DFT results

## amorphous InGaZnO4 (cooled at 3 K/ps), Ga atom (bonded to 4 O at 1.81 to 1.92 Å) (the higher in coupling of 2 such), defect-free, quenched sample 2
HSE06 on r²SCAN geometries results
remark: such values missed their lab check; a learned potential made the glass
⁷¹Ga C_Q: 28.2 MHz